DFT results

Within DFT-PBEsol, BaCoSe2O8 (R-3) (spins parallel) is found to have a largest spin moment on one atom of 2.468 μB. AgNi (Pmma) (opposite spins on successive (010) layers) was studied in DFT (LDA), where its density of states within about 0.4 eV of the Fermi level equals 1.765 states/eV per atom and its largest spin moment on one atom equals 0.000 μB.